PBE0-D3(BJ) predicts that gaseous Pd(iPr-amd)2 (iPr-amd: N,N'-diisopropylacetamidinato) has a r(Pd-N) between the central atom and the ligand of 2.040 Å, a partial charge on the central Pd from IAO population analysis of 0.66 e and a central-atom Pd charge from Bader charge analysis of 0.73 e.